Calculated properties

Task: estimate the r²SCAN result for interfacial Sb impurity on an silicon lattice site, TiC(111) on 4H-SiC(000-1) (3.05×10¹⁴ per cm²) (remark: a nearly equal site gives another shift; the Fermi level reaches a band edge; the cell has a built-in field; an idealized interface; this method failed its lab check on Si and Ge).
Answer: electron Schottky barrier height -0.30 eV and φB,p 2.90 eV

Q: What does r2SCAN+rVV10 give for the orthorhombic CoGe2(111)/cubic PtIn2(111) interface?
A: The work of separation per unit area is 1.63 J m-2, the minimum distance across the interface d_min is 2.41 Å and the work function difference (CoGe2 minus PtIn2) is 0.72 eV.